First-principles data

Calculations on monoclinic YMg<sub>2</sub>PO<sub>6</sub> (Cc, No. 9) with PBE yield a conduction-band effective mass of 0.45 m0. Calculations on orthorhombic TiHfSr<sub>2</sub>O<sub>6</sub> (Amm2, No. 38) with PBE yield a conduction-band effective mass of 2.27 m0. With PBE, we obtain for tetragonal AgLi<sub>4</sub>F<sub>5</sub> (I4/mmm, No. 139) a conduction-band effective mass of 0.89 m0. Calculations on PbTiO3 (Pm-3m) (on the lattice of PbHfO3) with LDA (remark: doubtful) yield a conduction-band effective mass of 0.71 m0. With PBEsol, we obtain for tetragonal PZT 50/50 (I4mm, No. 107) (remark: doubtful) a conduction-band effective mass of 0.83 m0. Calculations on Mg4HfSnO8 (P2/m) with PBE yield a conduction-band effective mass of 0.40 m0. With revPBE, we obtain for tetragonal SnHfSr<sub>3</sub>O<sub>7</sub> (I4mm, No. 107) (+1.5% (001) biaxial strain) a conduction-band effective mass of 0.48 m0. With PBE, we obtain for orthorhombic ordered Hf<sub>0.25</sub>Ti<sub>0.75</sub>O<sub>2</sub> (Immm, No. 71) (+1.5% strain along [010], no Poisson relaxation) (remark: doubtful) a conduction-band effective mass of 1.08 m0.